With r2SCAN meta-GGA, we obtain for Si-site As impurity at the 30-degree Shockley partial dislocation in Si (elemental silicon) in Fd-3m (Burgers vector 1/6⟨112⟩, line along ⟨110⟩, glide plane (111), core structure: glide set, with its core atoms paired along the line, one defect per 15.4 Å of line) a distance between As and its closest neighboring atom at the core, charge +1 of 2.37 angstrom, a q_Löwdin(As) at the dislocation core, defect charge q = +1 of 0.06 e, a distance r from the core center, most stable site, charge state +1 of 4.1 angstrom and a percentage excess in Voronoi volume, in the pristine core, at its preferred site in charge state +1 of -5.0 %.